DFT results

rhombohedral lanthanum nickel cadmium oxide La2NiCdO6 (space group R3, #146), R3 order with 71% unlike pairs | r2SCAN | total energy with respect to the R-3 configuration with 57% unlike-atom pairs 156.3 meV atom⁻¹